DFT results

compound & space group & system & method & result \\
\hline
Ga$_{2}$Ca$_{2}$O$_{5}$ & Ima2, no. 46 & uniaxially strained by -2.4% along [010] & HSE06 hybrid DFT & theoretical direct gap E$_{g}$,dir 4.105 eV; median of the energy distribution of optical transitions 10.98 eV \\
NiCrHf$_{2}$ & P4/mmm, no. 123 & constrained to the Hf$_{2}$CrPt lattice & GGA-PBEsol & elastic constant C$_{12}$ 93.35 GPa; elastic constant C$_{13}$ 80.48 GPa; elastic constant C$_{33}$ 180.3 GPa; elastic constant C$_{44}$ 47.06 GPa; maximum site-projected spin moment 0.932 μB; Voigt-Reuss-Hill Poisson ratio ν$_{VRH}$ 0.328 \\